Br on O's site in monoclinic HfO2 in P21/c (charge 0, spin 1/2, on the O site with 3 Hf at a mean 2.08 Å, about C1 symmetry, nucleus: Hf with 7 O at 2.05 to 2.26 Å, 5.48 Å from the atom with the most spin) was studied in r2SCAN on HSE06 geometries (remark: hardly checked against measurements for such a metal; the orbital term is left out, and may be large; the isotropic part lacks core polarization), where its isotropic ¹⁷⁷Hf hyperfine coupling a equals 11.4 MHz and its axial ¹⁷⁷Hf hyperfine coupling b (A∥ = a + 2b) equals -0.28 MHz.
Within PBEsol on HSE06 geometries, a defect pair of aluminum at the silicon position and tin at the silicon position in α-quartz silica in #154 (charge +1, spin 1, about C1 symmetry, nucleus: Al with 4 O at 1.67 to 1.81 Å, part of the defect, 1.81 Å from the atom with the most spin) (remark: HSE06, which gave the structure, may spread the hole too far; the isotropic part lacks core polarization) is found to have an isotropic ²⁷Al hyperfine coupling a of -19.5 MHz and an axial ²⁷Al hyperfine coupling b (A∥ = a + 2b) of -0.19 MHz.